Computed values

Q: What does DFT-HSE06 give for SrBeI4 (space group Pnna)?
A: The calculated minimum direct band gap is 4.65 eV and the calculated E$_{g}$ (with SOC) is 4.29 eV.

Q: What does DFT-r2SCAN give for ZnGaPS (space group Pmm2)?
A: The net spin moment is 0.00 μB/atom.

When Ge3As2Te6 (trigonal, R-3m) is measured, the density is 6.29 g/cm³ (X-ray density).
Q: What does rev-vdW-DF2 give for Ge$_{3}$As$_{2}$Te$_{6}$ (space group R3m)?
A: The density is 6.15 g cm⁻³ and the formation energy ΔE$_{cp}$ relative to the most competing phases is 4 meV/atom.

Q: What does DFT-r2SCAN give for dizirconium silicide (space group I4/mcm)?
A: The modulus of elasticity in shear is 95 GPa and the Young's modulus (Y) is 230 GPa.

Q: What does harmonic phonons (r2SCAN+U, with PBEsol+U's Born charges) give for La$_{3}$YCr$_{4}$O$_{16}$ (space group P1)?
A: The r2SCAN+U frequency of the lowest zone-center optical mode (imaginary reported as negative) is 70 cm^-1, the highest Γ-point phonon frequency without LO-TO splitting (r2SCAN+U) is 880 cm^-1, the minimum phonon frequency over cell-doubling q-points calculated with r2SCAN+U (negative values indicate imaginary modes) is 48 cm^-1, the largest imaginary phonon frequency (r2SCAN+U, reported as negative, 0 if none) is 0 cm^-1, the highest lattice vibrational frequency from r2SCAN with a Hubbard U correction is 932 cm^-1 and the ⟨ω$_{ph}$⟩ (r2SCAN+U) is 363 cm^-1.

Q: What does DFT-r2SCAN give for a Cs$_{4}$Hg$_{3}$ZnIn$_{2}$Al$_{2}$Te$_{12}$(001) slab (space group C2)?
A: The specific surface energy is 0.15 J/m2.

Q: What does Boltzmann equation in r2SCAN give for Li$_{2}$NiSi$_{2}$ (space group I4$_{1}$/amd) (temperature: 300) (remark: without scattering by electrons; metallic, and in good metals electrons carry most of the heat; the lattice part leaves out scattering by electrons, so may be too high)?
A: The mean phonon thermal conductivity at 300 K calculated with the r2SCAN functional is 4.3 W m-1 K-1, the lattice thermal conductivity along the least conductive direction at 300 K (BTE, r2SCAN) is 4.04 W m-1 K-1 and the highest-to-lowest directional ratio of lattice thermal conductivity κ$_{l}$ at 300 K obtained by solving the BTE with r2SCAN force constants is 1.19.

Task: estimate the Boltzmann equation in PET-OMat, on a structure that the potential relaxed and DFT didn't result for Ba$_{2}$NiMoO$_{6}$ (space group Fm$\bar{3}$m) (temperature: 300, grain: 50).
Answer: relative coherence contribution to the lattice thermal conductivity at 300 K (BTE, machine-learned potential) 5.08 %, four-phonon scattering rate normalized to the total rate for heat-carrying phonons at 300 K (BTE with MLP force constants) 8.3 %, MLIP-BTE mean free path Λ$_{50}$ at 50% thermal conductivity accumulation at 300 K 22.4 nm, κ$_{L}$ along a at 300 K (MLIP, BTE) 5.63 W m-1 K-1, MLIP-based phonon thermal conductivity in the b direction at 300 K from Boltzmann transport theory 5.63 W m-1 K-1 and κ$_{L}$ along c at 300 K (MLIP-BTE) 5.63 W m-1 K-1